| crystal | symmetry | theory | density [g/cm³] | energy above competing phases [meV/atom] |
|---|---|---|---|---|
| LiCrTcO4 | Pmma | r2SCAN+U | 5.01 | 4 |